formula, space group, system, functional, result
WMo3S2Te6, P-6m2, "Cl substituting for S, 1 in 6", rev-vdW-DF2, length of lattice vector a 3.444 Å; c-axis length 27.25 Å; average distance from the dopant site to its 3 nearest neighbors 2.585 Å; volumetric strain based on volume per atom 0.170 %
GaAl6P7 (gallium aluminum phosphide), Cm, -, DFT (PBEsol), length of lattice vector a 6.696 Å; b lattice parameter 3.866 Å; c-axis length 22.20 Å